zirconium titanium nickel antimonide Zr2TiNi4Sb4 (I-42m), point defect Ti_Zr⁰, 33-site supercell, all Δμ = 0 relative to the elemental phases by HSE06 (remark: doubtful: it includes the strain energy of another functional's geometry) → formation energy 0.55 eV
TiW2NbO8, (010) film, about 10 Å thick (on the ordered crystal's own axes), with Se for the outermost O by HSE06 → density of states within about 0.2 eV of the Fermi level 0.323 states/eV per atom
silver sulfide AgS2 (Fmmm), freestanding sheet, thickness of 3 layers by LDA → computed band gap 0.00 eV
niobium tungsten molybdenum carbide NbWMo2C2 (P2_1), (001)-oriented surface, film 12.1 angstroms in thickness by HSE06 → density of states within about 0.2 eV of the Fermi level 0.479 states/eV per atom
Y2PdGa intermetallic (Fm-3m) by r2SCAN → density of states within about 0.2 eV of the Fermi level 0.612 states/eV per atom, mean Fermi velocity 4.868 10⁵ m/s
Pt2GeSn (Pmmn), (100)-oriented surface, film 4.0 angstroms in thickness by HSE06 → density of states within about 0.2 eV of the Fermi level 0.435 states/eV per atom
titanium molybdenum nitride Ti4MoN4 (I4/m), (101)-oriented surface, film 10.7 angstroms in thickness by r2SCAN → work function 2.97 eV
CaNbPd6 intermetallic (P4/mmm), point defect Va_Ca⁰, 32-site supercell, all Δμ = 0 relative to the elemental phases by OFR2 (remark: doubtful: it includes the strain energy of another functional's geometry) → formation energy 3.69 eV
MgHfCuZn (F-43m), (110) surface, 9.0 Å film by PBEsol → density of states within about 0.2 eV of the Fermi level 0.528 states/eV per atom
galena (PbS) (Fm-3m), W substituting for Pb, 1 in 16 by BLYP (remark: doubtful: the moment doesn't fit the electron count, so bands are partly filled on this k-mesh) → net spin moment of the cell 3.28 μB, largest spin moment on one atom 2.244 μB
Fe4Zn3 (I4/mmm) by r2SCAN (remark: doubtful) → lowest optical phonon at the zone centre (negative if imaginary) 98.95 cm⁻¹
Cd6STe5 (P3m1) by r2SCAN → lattice constant a 4.558 Å, lattice constant c 22.36 Å
PtAu2Cu3 intermetallic (C2/m), point defect Cu_Pt⁰, 36-site supercell, all Δμ = 0 relative to the elemental phases by r2SCAN → formation energy 0.43 eV
hafnium titanium silicide HfTi2Si2 (P4/mbm), point defect Va_Ti⁰, 30-site supercell, all Δμ = 0 relative to the elemental phases by r2SCAN+SOC (remark: doubtful: it includes the strain energy of another functional's geometry) → formation energy 3.75 eV
MnRh3Ga2 intermetallic (P-3m1), (11-20)-oriented surface, film 4.2 angstroms in thickness by r2SCAN → net magnetic moment 0.74 μB/atom
RaHN (I4mm), point defect O_N, 1 out of 8 by r2SCAN → substitution energy -2.11 eV
CaFeSn3 intermetallic (I4mm), (100)-oriented surface, film 4.7 angstroms in thickness by r2SCAN → density of states within about 0.2 eV of the Fermi level 0.625 states/eV per atom, spin polarisation near the Fermi level 3.35 %, largest spin moment on one atom 2.712 μB
Hf4NbC5 (I4/m) by r2SCAN → density of states within about 0.2 eV of the Fermi level 0.181 states/eV per atom
Al9Pt3Ir3W2Mo7 (P1) by r2SCAN → density 11.21 g/cm³, mean distance to the nearest neighbour 2.509 Å, lattice constant a 6.947 Å, lattice constant b 6.964 Å, lattice constant c 8.626 Å, mean distance from Mo to its 12 nearest neighbours 2.825 Å
HfTl2Ga intermetallic (Fmmm) by HSE12s → volume 21.6 Å³/atom
indium aluminum antimonide In3Al2Sb5 (R3m), (11-20)-oriented surface, film 4.5 angstroms in thickness by PBEsol → surface energy 0.42 J/m2
silver(II) sulfate (P-1), point defect P_S, 1 out of 6 by r2SCAN+rVV10 → density of states within about 0.4 eV of the Fermi level 0.296 states/eV per atom
Ge2SiC (R3m), point defect S_C, 14.3% S doping by LDA → density of states within about 0.4 eV of the Fermi level 0.185 states/eV per atom
ZrTeSe4 (C2/m), freestanding sheet, thickness of 2 layers by HSE06+D3 → computed band gap 1.30 eV